bare HfO2(001) (monoclinic, rearranged, 0.9 O replaced per nm², 2 F added per O removed), surface area of 1.05 nm² per cell by r2SCAN+rVV10 (remark: a rebuilt layer, which a real surface needn't reach) → mean Bader charge (added F bonded to 2 Hf) -0.78 e, mean F-Hf bond length (added F bonded to 2 Hf) 2.175 Å